formula & space group & case & method & remark & result \\
\hline
Ta/N co-substituted tetragonal ZrO$_{2}$ of space group P42/nmc, with Ta on 3.12% of cation sites and N on 1.56% of anion sites & - & 0 GPa, Zr$_{31}$TaO$_{63}$N quasirandom supercell, single configuration & DFT-LDA & the same calculation in r2SCAN+rVV10 missed its lab check & mean static permittivity (at fixed strain) 41.4; lowest principal static permittivity (at fixed strain) 20.8; middle principal static permittivity (at fixed strain) 51.4; highest principal static permittivity (at fixed strain) 51.9 \\
H$_{2}$S on clean amorphous Al$_{2}$O$_{3}$ & - & molecular adsorption, coverage 0.90 nm⁻² & HSE06-D3//r2SCAN+rVV10 & not checked against measurements; one small patch, and a learned potential made the glass; at best metastable, as a reacted form is lower in r2SCAN+rVV10 & adsorption energy (negative if bound) -0.90 eV \\
CH3 adsorbed on Ru(0001) precovered with 13.8 CH per nm² & - & 1.02 nm² cell & rev-vdW-DF2 & this method missed its lab check on clean surfaces & adsorption energy (negative if bound) -0.89 eV; change in adsorption energy from the clean surface (positive if weaker) 1.60 eV \\
Si(100)-(2×1), with one Cl on each dimer atom & - & butanethiol adsorbed, 1.18 nm² cell & r2SCAN+rVV10 & not checked against measurements & molecular adsorption energy (negative if bound) -0.36 eV \\
the gas-phase reaction YCl3(py) → YCl3 + pyridine & - & py: pyridine & a collision-limit estimate on CCSD(T)//PBE0-D3(BJ) & not checked against measurements & log10 of an upper bound on the high-pressure rate constant in s⁻¹ (200 °C) -0.2; log10 of an upper bound on the high-pressure rate constant in s⁻¹ (300 °C) 2.9; log10 of an upper bound on the high-pressure rate constant in s⁻¹ (400 °C) 5.2 \\
anatase TiO$_{2}$ supercell of 8 formula units with 1 Ti replaced by La and 1 H added interstitially & - & most stable configuration found, fully relaxed cell, P1 symmetry, ideal anatase axes with a ≤ b & DFT (PBEsol) & not checked against measurements; the cell is polar, so this may be a frozen ferroelectric's response; includes local shifts around the defects & ionic polarization from formal charges 6.8 μC/cm² \\
amorphous Si3N4 with 4.3 NH2 and 4.3 NH per nm² & - & full inhibitor layer of benzoic acid (bound by PhCOOH + NH2* → C7H5O2* + NH3), 1.16 nm² cell, 4.3 molecules per nm² & r2SCAN+rVV10 & one patch of a glass that a learned potential made; the slab has a lower form & highest occupied level of the slab (relative to vacuum) -4.66 eV; lowest unoccupied level of the slab (relative to vacuum) -1.83 eV \\
antipolar orthorhombic (Pbca) HfO2 with Se on 6.25% of the anion sites & - & stress-free, Hf32O60Se4 cell & HSE06 on r2SCAN+rVV10 geometries & not checked against measurements & energy relative to the polar Pca21 phase -16.5 meV per formula unit \\
CdPd$_{3}$O$_{4}$ & Pm$\bar{3}$n & cell and coordinates from the r²SCAN meta-GGA & DFT (PBEsol) & it has a gap, or nearly one, in some functional, so may be no metal & product ρλ of resistivity and mean free path (constant mean free path) 79.1 ×10⁻¹⁶ Ω m² \\
a-InGaZnO$_{4}$ model prepared by cooling at 270 K/ps & - & O atom (bonded to 1 In, 1 Ga and 1 Zn; 3.12 Å from the defect) at an O vacancy (charge +2; the missing O was bonded to 1 In, 1 Ga and 1 Zn; nearest metals In at 2.6 Å, Zn at 2.7 Å, Zn at 2.8 Å, Ga at 2.9 Å and In at 3.1 Å) & r2SCAN meta-GGA & such values missed their lab check; a learned potential made the glass; includes a lasting rearrangement of the glass & quadrupole coupling C_Q of ¹⁷O 5.04 MHz; field-gradient asymmetry η 0.14 \\
Pca2_1 ZrO$_{2}$ (100) slab in vacuum (6 cation layers) & - & polar axis c, 1×2 cell, bare, doped with 1 Ge for Zr per 51 Å² cell, dopants in the outermost cation layer & one-shot HSE06 on r2SCAN+rVV10 orbitals and geometries & not checked against measurements & solution energy (taking up rutile GeO2 and giving off monoclinic ZrO2) -0.442 eV per Ge \\
bare TiN(100) slab & - & reaction Mo(C6H6)2 → C12H11Mo* + H* (by C-H scission, with the H going to the surface's N), lateral cell area: 1.16 nm² & optB88-vdW//r2SCAN+rVV10 & r2SCAN+rVV10 missed its lab check on barriers & activation barrier (from the adsorbed state) 1.19 eV \\
pseudomorphic hafnium on niobium (100) & - & 1-monolayer film & r2SCAN+rVV10 & - & work function 3.50 eV; shortest distance from the first layer to substrate Nb 2.87 Å; Bader charge per atom of the first layer 0.29 e; magnitude of the top layer's Hirshfeld spin moment per atom 0.00 μB; top layer's d-band centre relative to the Fermi level 1.76 eV \\
wurtzite GaN & P6$_{3}$mc & (N$_{i}$–Si$_{Ga}$) defect complex, charge 0, Cs symmetry, local vibrational mode: the highest of 11 & r2SCAN meta-GGA & - & share of the mode's kinetic energy (on the defect's N) 0.65; share of the mode's kinetic energy (on an N 1.45 Å from the defect's N) 0.25; share of the mode's kinetic energy (on the defect's Si) 0.09; angle of the motion from the c axis (for the defect's N) 10 degrees \\
Cu & Fm-3m & in biaxial tension in (111), equal strains in the plane, free along its normal & r2SCAN meta-GGA & past the first instability in r2SCAN & in-plane normal stress (along [1-10], at the highest stress, positive in tension) 15.9 GPa; in-plane normal stress (perpendicular to [1-10] in the plane, at the highest stress, positive in tension) 15.9 GPa; shortest Cu-Cu distance (among the unstrained crystal's neighbours, at the highest stress) 2.48 Å; longest Cu-Cu distance (among the unstrained crystal's neighbours, at the highest stress) 2.88 Å \\
Ti(CH3NCH2)(N(CH3)2)2Cp adsorbed on Al-terminated Al3Ti(110) & - & - & rev-vdW-DF2 & - & longest C-C bond length within the adsorbate 1.42 Å \\
gas-phase dissociative ionization e⁻ + Mg(EtCp) → Mg⁺ + EtCp + 2 e⁻ & - & - & ωB97M-V//ωB97X-D3(BJ) & not checked against measurements & thermochemical threshold energy at 0 K 9.29 eV \\
pair of neutral Fe and Rb atoms in vacuum & - & head-on impact, CM-frame energies, lowest electronic state obtained & scalar-relativistic r2SCAN & not checked against measurements & distance of closest approach (at 1000 eV) 0.578 Å; distance of closest approach (at 3000 eV) 0.3998 Å \\
amorphous In-Ga-Zn oxide (In:Ga:Zn = 3:1:2) & - & In atom (with a share of the trapped electrons; neighbours O at 2.10, 2.13 and 2.27 Å; nearest metal In at 2.98 Å; 2.0 Å from the defect) at an O vacancy holding one H (charge -1; as H on metal; the missing O was bonded to 4 In; nearest metals In at 1.9 Å, In at 2.0 Å, In at 2.3 Å, In at 2.3 Å and Ga at 3.5 Å) & HSE06 ΔSCF on r2SCAN geometries & not checked against measurements; a learned potential made the glass; metals trap two of the electrons, and in HSE06 such forms are almost never as stable as charge +1; without the cell's charged background, about 0.2 eV higher per unit of positive charge & core-level In 3d binding-energy shift (relative to its element's mean in the defect-free film) -0.20 eV \\
the reaction MoBr2* → MoBr* + Br* on Mo(321) & - & - & harmonic transition-state theory on RPBE//rev-vdW-DF2 & - & log10 of the forward rate constant in s⁻¹ (200 °C) 11.9; log10 of the forward rate constant in s⁻¹ (300 °C) 12.0; log10 of the forward rate constant in s⁻¹ (400 °C) 12.0; log10 of the backward rate constant in s⁻¹ (300 °C, per site at unit coverages) 8.2 \\
monoclinic HfO$_{2}$ & P2$_{1}$/c & N$_{i}$ center, charge +1, atom: Hf with 7 O at 2.05 to 2.30 Å and 1 N at 2.45 Å, 2.4 Å from the defect & r2SCAN meta-GGA & - & Bader charge of Hf (ground state) 2.66 e; change in the Bader charge of Hf (from the perfect crystal) 0.01 e \\
(101) surface of α-cristobalite SiO$_{2}$ with 4.9 Q³ silanols/nm² & - & loss peak (mostly the O-H stretch of OH bonded to Hf and Si) in the infrared difference spectrum (after less before, reacting groups only, field normal to the surface, 20 cm-1 line width) of the step Hf-O-H* + SiH3(NiPr2) → Hf-O-SiH3* + HNiPr2 (earlier: HfCl4 binds at O-H and loses Cl as HCl, then H2O replaces the grafted group's Cl with OH, releasing HCl (three times)), lateral cell size 1.6 nm² & r2SCAN+rVV10 & such values missed their lab check in r2SCAN+rVV10; the product may have lower forms & harmonic wavenumber 3686 cm-1 \\
first transition state in the aqueous cleavage of the Si-H bond of SiH(SiH3)2-H (a cluster model of silicon) by F⁻ & - & 4 further explicit waters, etchant at 1 mol/L, associative path; at this point: Si-F forms & B3LYP-D4/C-PCM & - & Si-H distance (bond to the leaving group) 1.482 Å; magnitude of the imaginary frequency 56 cm-1; Si-F distance (forming bond) 2.588 Å; angle between the forming bond and the bond to the leaving group 73 degrees \\
gas-phase reaction Ru(C2H5)Cp(CO) + C6H5OH → RuH(OC6H5)(C2H5)Cp(CO) & - & second reactant: a molecular model of a phenolic hydroxyl; surface modeled: an oxidised carbon mask, or a resist & PBE0-D3(BJ)//ωB97X-D3(BJ) & not checked against measurements; a species has a lower, rearranged form & reaction enthalpy at 298 K 38.9 kJ/mol \\
rearranged hydroxylated (OH-terminated) hexagonal La$_{2}$O$_{3}$(0001) surface at an adsorbed HF coverage of 5.0 nm⁻² & - & removal of one surface atom as H2O(g), lateral cell area of 1.20 nm² & RPBE//r2SCAN+rVV10 & not checked against measurements; a rebuilt layer, which a real surface needn't reach; an upper bound & removal energy (at the easiest site found, with any ligands taken from the surface) 0.78 eV \\
a-In–Ga–Zn–O with cation ratio In:Ga:Zn = 1:1:4 & - & O atom (bonded to 2 In and 2 Zn; 3.49 Å from the defect) at an O vacancy holding one H (charge -1; as H on metal; the missing O was bonded to 1 Ga and 2 Zn; nearest metals Zn at 1.6 Å, Zn at 1.7 Å, Zn at 2.1 Å, Zn at 2.2 Å and Zn at 3.3 Å) & HSE06 on r2SCAN geometries & such values missed their lab check; a learned potential made the glass; it may ionize in a larger cell; metals trap two of the electrons, and in HSE06 such forms are almost never as stable as charge +1; includes a lasting rearrangement of the glass & quadrupole coupling C_Q of ¹⁷O -1.99 MHz \\
pair of neutral Lu and Bi atoms in vacuum & - & lowest-energy electronic solution found, vs. two non-interacting atoms & scalar-relativistic MP2 & not checked against measurements; lacks spin-orbit coupling, which matters here & interaction energy (2 Å apart) 3.501 eV; interaction energy (2.2 Å apart) -0.262 eV; interaction energy (2.4 Å apart) -1.830 eV; interaction energy (2.6 Å apart) -2.214 eV \\
coherently strained Pt film on bare MgO(100) & - & - & DFT (PBEsol) & the same calculation in r2SCAN+rVV10 missed its lab check on wetting & energy per atom to add monolayer 1 from the unstrained bulk metal (negative if it wets) 2.26 eV; energy per atom to add monolayer 2 from the unstrained bulk metal -0.05 eV; energy per atom to add monolayer 3 from the unstrained bulk metal 0.06 eV; change in surface energy from the first monolayer, against the bulk metal 4.11 J/m² \\
O vacancy near the amorphous Hf$_{0.5}$Zr$_{0.5}$O$_{2}$/amorphous SiO$_{2}$ interface & - & z = 3.1 Å into a-SiO$_{2}$ (z = 0 at interface 1), bonding neighbors: 2 Si, E$_{F}$ = 0 at the a-Hf$_{0.5}$Zr$_{0.5}$O$_{2}$ VBM, O$_{2}$ molecules as chemical potential reference & r2SCAN meta-GGA & one site in one model; a nearby site is lower; a lower state of another sort isn't counted; not checked against measurements & formation energy (charge +1) 4.73 eV \\
a free-standing (211) film of 5 cation layers cut from antipolar orthorhombic (Pbca) ZrO2 & - & indexed on a 10.1 × 5.3 × 5.1 Å cell, at -1.5% biaxial strain, bare & r2SCAN+rVV10 & not checked against measurements; the k-mesh can miss a band edge & electron affinity (from the bulk band edge, mean of both faces) 3.18 eV \\
the reaction Ir(CH3CH(CH2)CH3)(CO)3* → Ir(CH3C(CH2)CH3)(CO)3* + H* on Al/Ir-terminated IrAl(110) & - & - & harmonic transition-state theory on r2SCAN+rVV10//rev-vdW-DF2 & the same calculation in rev-vdW-DF2 missed its lab check on barriers; further bonds break past the saddle & log10 of the forward rate constant in s⁻¹ (200 °C) 6.7; log10 of the forward rate constant in s⁻¹ (300 °C) 7.8; log10 of the forward rate constant in s⁻¹ (400 °C) 8.7; log10 of the backward rate constant in s⁻¹ (300 °C, per site at unit coverages) 4.5 \\
anatase TiO$_{2}$ supercell of 16 formula units with 1 Ti replaced by Al and 1 H added interstitially & - & most stable configuration found, fully relaxed cell, P1 symmetry, ideal anatase axes with a ≤ b & DFT-LDA & not checked against measurements; includes local shifts around the defects & mean polar displacement of Ti along a 0.009 Å; mean polar displacement of Ti along b 0.008 Å; mean polar displacement of Ti along c 0.016 Å; ionic polarization from formal charges 2.4 μC/cm² \\